DFT results

Calculations on tetragonal Mg₂HgZnS₄ [I-42m, no. 121] with r²SCAN yield a static permittivity of 9.3.
With GGA-PBEsol, we obtain for orthorhombic HfTiC [Pmn2₁, no. 31] a resistivity at 300 K of 31.0 μΩ cm.